Q: What does PBEsol on r2SCAN geometries give for Cu on W's site in amorphous W39Si23N38 (mean over sites) (remark: not checked against measurements; a learned potential made the glass; some hops differ from the host atom's; only 2 sites gave a value; sites were chosen for an easy hop of the host's atom)?
A: The energy gained on bringing a W vacancy from far away to a neighbouring site is 0.47 eV and the relative activation energy for vacancy hopping vs W (barrier difference less binding) is -0.86 eV.

Q: What does r²SCAN give for substitutional Nb on the W site in amorphous Ru<sub>46</sub>W<sub>28</sub>N<sub>26</sub> (sample mean, one value per site) (remark: not checked against measurements; a learned potential made the glass; only 2 sites gave a value; sites were chosen for an easy hop of the host's atom)?
A: The energy gained on bringing a W vacancy from far away to a neighbouring site is -0.17 eV, the vacancy exchange barrier with a neighboring W vacancy is 0.91 eV and the relative activation energy for vacancy hopping vs W (barrier difference less binding) is -0.22 eV.